When rock-salt ScSe (+1% biaxial strain in the (001) plane) is calculated with PBEsol (remark: without LO-TO splitting), the top zone-centre optical mode is 251 cm-1.
When B2Al3N3P2 (R3m) is calculated with PBEsol, the formation enthalpy is -0.53 eV per atom.
When tetragonal RhPdZnAl (P4mm, no. 99) (at 3 GPa) is calculated with LDA, the average DOS within approximately ±0.2 eV of the Fermi level is 0.313 states/eV per atom and the average electron speed at the Fermi level is 5.835 10⁵ m/s.
When tetragonal SrInN (P4/nmm, no. 129) is calculated with r2SCAN (remark: without LO-TO splitting), the top zone-centre optical mode is 614 cm-1.